La2Pt6AlGe (space group C2/m) | DFT-r2SCAN | imaginary part of the dielectric constant due to interband transitions at 3 eV 12 | imaginary part of the dielectric constant due to interband transitions at 5 eV 6.8
Ta2MoAu (space group P4/mmm) | DFT-r2SCAN | imaginary part of the dielectric constant due to interband transitions at 3 eV 22 | imaginary part of the dielectric constant due to interband transitions at 5 eV 15
Pd6Ag2BP (space group R-3) | DFT-r2SCAN | imaginary part of the dielectric constant due to interband transitions at 3 eV 12 | imaginary part of the dielectric constant due to interband transitions at 5 eV 6.3
Pd5Ga3 (space group Cmmm) | DFT-r2SCAN | imaginary part of the dielectric constant due to interband transitions at 0.5 eV 37 | imaginary part of the dielectric constant due to interband transitions at 0.75 eV 46 | imaginary part of the dielectric constant due to interband transitions at 1 eV 36 | imaginary part of the dielectric constant due to interband transitions at 1.25 eV 29 | imaginary part of the dielectric constant due to interband transitions at 1.5 eV 28 | imaginary part of the dielectric constant due to interband transitions at 2 eV 21
ordered Ba0.5Ca0.5Cu (space group Amm2) | DFT-r2SCAN | imaginary part of the dielectric constant due to interband transitions at 3 eV 5.7 | imaginary part of the dielectric constant due to interband transitions at 5 eV 2.9
Yb2YSbO6 (space group P21/c) | DFT-r2SCAN | imaginary part of the dielectric constant due to interband transitions at 0.5 eV 14 | imaginary part of the dielectric constant due to interband transitions at 0.75 eV 11 | imaginary part of the dielectric constant due to interband transitions at 1 eV 2.9 | imaginary part of the dielectric constant due to interband transitions at 1.25 eV 0.30 | imaginary part of the dielectric constant due to interband transitions at 1.5 eV 0.00 | imaginary part of the dielectric constant due to interband transitions at 2 eV 1.2
Ir2PtZn6 (space group P6/mmm) | DFT-r2SCAN | imaginary part of the dielectric constant due to interband transitions at 0.5 eV 58 | imaginary part of the dielectric constant due to interband transitions at 0.75 eV 33 | imaginary part of the dielectric constant due to interband transitions at 1 eV 27 | imaginary part of the dielectric constant due to interband transitions at 1.25 eV 25 | imaginary part of the dielectric constant due to interband transitions at 1.5 eV 18 | imaginary part of the dielectric constant due to interband transitions at 2 eV 12
La2Pt3AuGa4 (space group P-4m2) | DFT-r2SCAN | imaginary part of the dielectric constant due to interband transitions at 3 eV 6.9 | imaginary part of the dielectric constant due to interband transitions at 5 eV 7.5